HSE06 on r2SCAN geometries gives a Ga atom (bonded to 5 O; 2.39 Å from the defect) at an O vacancy holding one H (charge -1; as H on metal; the missing O was bonded to 3 Ga; nearest metals Ga at 1.8 Å, Ga at 1.9 Å, Ga at 2.4 Å, Ga at 3.3 Å and Ga at 3.6 Å) in amorphous Ga2O3 (remark: such values missed their lab check; a learned potential made the glass; metals trap two of the electrons, and in HSE06 such forms are almost never as stable as charge +1; the sign means little, as η is near 1) a ⁷¹Ga quadrupole coupling C_Q (eQV_zz/h) of 7.0 MHz.

DFT (r2SCAN) predicts that a Ga atom (neighbours O at 1.87, 1.90, 1.91 and 2.18 Å; H at 1.63 Å; nearest metal Zn at 2.98 Å; 1.63 Å from the defect) at an O vacancy holding one H (charge -1; as H on metal; the missing O was bonded to 3 In and 1 Ga; nearest metals Ga at 1.7 Å, In at 2.4 Å, In at 2.6 Å, In at 2.9 Å and In at 3.4 Å) in amorphous multicomponent oxide with In, Ga and Zn cations in a mole ratio of 3:1:1 (remark: such values missed their lab check; a learned potential made the glass; it may ionize in a larger cell; metals trap two of the electrons, and in HSE06 such forms are almost never as stable as charge +1; includes a lasting rearrangement of the glass) has a ⁷¹Ga quadrupole coupling C_Q (eQV_zz/h) of -13.0 MHz and a quadrupolar asymmetry parameter η$_{Q}$ of 0.08.

HSE06 on r2SCAN geometries gives a Ga atom (bonded to 4 O; 3.88 Å from the defect) at interstitial H (charge -1; as a hydroxyl; nearest metals Zn at 2.4 Å, Zn at 2.4 Å, Ga at 3.1 Å, In at 3.4 Å and Ga at 3.4 Å) in amorphous multicomponent oxide with In, Ga and Zn cations in a mole ratio of 1:1:4 (remark: such values missed their lab check; a learned potential made the glass; metals trap two of the electrons, and in HSE06 such forms are almost never as stable as charge +1) a ⁷¹Ga quadrupole coupling C_Q (eQV_zz/h) of -15.4 MHz.

HSE06 on r2SCAN geometries gives a Ga atom (bonded to 4 O; 2.40 Å from the defect) at interstitial H (charge +1; as a hydroxyl; nearest metals Zn at 2.3 Å, Ga at 2.4 Å, In at 2.5 Å, In at 2.8 Å and Zn at 3.0 Å) in a-InGaZnO$_{4}$ model prepared by cooling at 3 K/ps (remark: such values missed their lab check; a learned potential made the glass; includes a lasting rearrangement of the glass) a ⁷¹Ga quadrupole coupling C_Q (eQV_zz/h) of -21.6 MHz.

DFT (r2SCAN) predicts that a Ga atom (bonded to 4 O at 1.80 to 1.89 Å) in amorphous In-Ga-Zn oxide (In:Ga:Zn = 2:1:1) (defect-free, quenched sample 3) (remark: such values missed their lab check; a learned potential made the glass) has a ⁷¹Ga quadrupole coupling C_Q (eQV_zz/h) of 18.5 MHz and a quadrupolar asymmetry parameter η$_{Q}$ of 0.89.

LAK on r2SCAN geometries gives a Ga atom (neighbours O at 1.85, 1.89, 1.97 and 2.20 Å; H at 1.71 Å; nearest metal Ga at 2.82 Å; 1.71 Å from the defect) at an O vacancy holding one H (charge +1; as H on metal; the missing O was bonded to 1 In, 1 Ga and 1 Zn; nearest metals Zn at 1.7 Å, Ga at 2.0 Å, In at 2.6 Å, Ga at 3.1 Å and Ga at 3.2 Å) in amorphous multicomponent oxide with In, Ga and Zn cations in a mole ratio of 1:3:2 (remark: such values missed their lab check; a learned potential made the glass) a ⁷¹Ga quadrupole coupling C_Q (eQV_zz/h) of 19.4 MHz and a quadrupolar asymmetry parameter η$_{Q}$ of 0.48.

DFT (r2SCAN) predicts that a Ga atom (bonded to 4 O at 1.85 to 1.91 Å) in amorphous multicomponent oxide with In, Ga and Zn cations in a mole ratio of 1:2:1 (undefected host, quenched structure no. 3) (remark: such values missed their lab check; a learned potential made the glass) has a ⁷¹Ga quadrupole coupling C_Q (eQV_zz/h) of 18.9 MHz and a quadrupolar asymmetry parameter η$_{Q}$ of 0.63.

HSE06 on r2SCAN geometries predicts that a Ga atom (bonded to 4 O; to 5 O without the defect; 3.57 Å from the defect) at interstitial H (charge -1; as H on metal; nearest metals Ga at 1.5 Å, Ga at 1.9 Å, Ga at 3.1 Å, Ga at 3.6 Å and In at 3.8 Å) in amorphous multicomponent oxide with In, Ga and Zn cations in a mole ratio of 2:3:1 (remark: such values missed their lab check; a learned potential made the glass; usually not the lowest form at this charge; includes a lasting rearrangement of the glass) has a ⁷¹Ga quadrupole coupling C_Q (eQV_zz/h) of -27.2 MHz.

DFT (r2SCAN) predicts that a Ga atom (bonded to 4 O at 1.77 to 1.88 Å) (the higher in coupling of 2 such) in amorphous GaZnO_x (Ga/Zn = 5/1) (undefected host, quenched structure no. 2) (remark: such values missed their lab check; a learned potential made the glass) has a ⁷¹Ga quadrupole coupling C_Q (eQV_zz/h) of -20.5 MHz and a quadrupolar asymmetry parameter η$_{Q}$ of 0.76.

LAK on r2SCAN geometries predicts that a Ga atom (neighbours O at 1.86, 1.88, 1.89, 2.02 and 2.08 Å; nearest metal Ga at 3.03 Å; 2.83 Å from the defect) at interstitial H (charge +1; as a hydroxyl; nearest metals Ga at 2.5 Å, In at 2.7 Å, Ga at 2.8 Å, Zn at 2.8 Å and In at 2.9 Å) in amorphous multicomponent oxide with In, Ga and Zn cations in a mole ratio of 2:2:1 (remark: such values missed their lab check; a learned potential made the glass) has a ⁷¹Ga quadrupole coupling C_Q (eQV_zz/h) of -19.8 MHz and a quadrupolar asymmetry parameter η$_{Q}$ of 0.88.

LAK on r2SCAN geometries predicts that a Ga atom (bonded to 5 O; 3.58 Å from the defect) at an O vacancy holding one H (charge +1; as H on metal; the missing O was bonded to 1 In and 2 Ga; nearest metals Ga at 1.8 Å, Ga at 2.2 Å, In at 2.5 Å, Ga at 2.8 Å and In at 3.6 Å) in amorphous InGaO_x (In/Ga = 1/1) (remark: such values missed their lab check; a learned potential made the glass) has a ⁷¹Ga quadrupole coupling C_Q (eQV_zz/h) of 13.9 MHz.

DFT (r2SCAN) predicts that a Ga atom (bonded to 6 O; 3.63 Å from the defect) at an O vacancy holding one H (charge +1; as H on metal; the missing O was bonded to 1 In and 3 Ga; nearest metals Ga at 2.0 Å, In at 2.3 Å, Ga at 2.4 Å, Ga at 2.9 Å and In at 3.6 Å) in amorphous InGaO_x (In/Ga = 1/5) (remark: such values missed their lab check; a learned potential made the glass) has a ⁷¹Ga quadrupole coupling C_Q (eQV_zz/h) of 12.7 MHz and a quadrupolar asymmetry parameter η$_{Q}$ of 0.87.

DFT (r2SCAN) gives a Ga atom (bonded to 4 O at 1.82 to 1.87 Å) (the lower in coupling of 2 such) in amorphous InGaO_x (In/Ga = 1/2) (undefected host, quenched structure no. 2) (remark: such values missed their lab check; a learned potential made the glass; the sign means little, as η is near 1) a ⁷¹Ga quadrupole coupling C_Q (eQV_zz/h) of -18.0 MHz and a quadrupolar asymmetry parameter η$_{Q}$ of 0.93.

r2SCAN with semicore states gives a Ga atom (bonded to 4 O at 1.82 to 1.86 Å) (the higher in coupling of 2 such) in amorphous In-Ga oxide (In:Ga = 3:1) (defect-free, quenched sample 4) (remark: such values missed their lab check; a learned potential made the glass) a ⁷¹Ga quadrupole coupling C_Q (eQV_zz/h) of 15.5 MHz.

LAK on r2SCAN geometries gives a Ga atom (bonded to 4 O at 1.80 to 1.86 Å) in amorphous multicomponent oxide with In, Ga and Zn cations in a mole ratio of 2:1:3 (undefected host, quenched structure no. 1) (remark: such values missed their lab check; a learned potential made the glass) a ⁷¹Ga quadrupole coupling C_Q (eQV_zz/h) of -10.8 MHz.

LAK on r2SCAN geometries predicts that a Ga atom (bonded to 5 O; to 4 O without the defect; 3.91 Å from the defect) at an O vacancy (charge 0; the missing O was bonded to 3 Ga; nearest metals Ga at 1.4 Å, Ga at 1.6 Å, Ga at 2.1 Å, Ga at 2.8 Å and Ga at 3.4 Å) in amorphous multicomponent oxide with In, Ga and Zn cations in a mole ratio of 1:4:1 (remark: such values missed their lab check; a learned potential made the glass) has a ⁷¹Ga quadrupole coupling C_Q (eQV_zz/h) of 16.9 MHz.